With SCAN, we obtain for ordered Ba0.5Sr0.5HfO3 in P4/mmm (under uniaxial strain of +0.5% in the [001] direction) a strain-induced change in total energy of 0.305 meV per atom and a σ (uniaxial, tension positive) of 1.625 GPa.

With MACE-MPA-0 (machine-learned potential), we obtain for MgCdZnO3 in Imm2 (+3% uniaxial strain along [100]) a strain-induced change in total energy of 3.424 meV per atom and a σ (uniaxial, tension positive) of 2.633 GPa.

With DFT (PBEsol), we obtain for ordered Bi2PTe2.5Se0.5 in P3m1 ((10-10) biaxial strain, ε = +2%) a strain-induced change in total energy of 5.358 meV per atom and a mean in-plane normal stress in the tension-positive convention of 1.403 GPa.

With SevenNet-l3i5 (machine-learned potential), we obtain for Ge5Sn in P2/m (-1.2% biaxial strain in the (001) plane) a strain-induced change in total energy of 2.052 meV per atom and a mean in-plane normal stress in the tension-positive convention of -1.097 GPa.

With GFN1-xTB (tight binding), we obtain for ordered InP0.5As0.5 in R3m (under uniaxial strain of +1% in the [11-20] direction) a strain-induced change in total energy of 0.458 meV per atom and a σ (uniaxial, tension positive) of 0.546 GPa.

Calculations on ordered SrHf0.5Zr0.5N2 in C2/m (under uniaxial strain of +3% in the [100] direction) with vdW-DF-C09 yield a strain-induced change in total energy of 12.69 meV per atom and a σ (uniaxial, tension positive) of 9.505 GPa.

Calculations on ordered Zn2Ge0.5Si0.5O4 in I-4 (under uniaxial strain of +4.5% in the [100] direction) with DFT (PBEsol) yield a strain-induced change in total energy of 4.999 meV per atom and a σ (uniaxial, tension positive) of 3.302 GPa.

With PET-OMat-S (machine-learned potential), we obtain for LaCu3Pt2 in P6/mmm (+0.8% uniaxial strain along [1-100]) a strain-induced change in total energy of 0.410 meV per atom and a σ (uniaxial, tension positive) of 0.930 GPa.

With r2SCAN+D4, we obtain for β-quartz SiO2 ((11-20) biaxial strain, ε = -2%) a strain-induced change in total energy of 7.910 meV per atom and a mean in-plane normal stress in the tension-positive convention of -4.319 GPa.

Calculations on ordered Ga0.5Al0.5P0.5Sb0.5 in Pmm2 (under biaxial strain of +2% in the (010) plane, other dimensions fixed) with DFT (PBEsol) yield a strain-induced change in total energy of 9.177 meV per atom and a mean in-plane normal stress in the tension-positive convention of 2.901 GPa.

With rigid-ion Morse (force field), we obtain for rutile SnO2 in P42/mnm ((001) biaxial strain, ε = +1.6%) a strain-induced change in total energy of 7.558 meV per atom and a mean in-plane normal stress in the tension-positive convention of 6.171 GPa.

With DFT (PBE), we obtain for ordered Sn0.25Si0.75O2 in C2/m (under uniaxial strain of +1% in the [010] direction) a strain-induced change in total energy of 1.254 meV per atom and a σ (uniaxial, tension positive) of 4.483 GPa.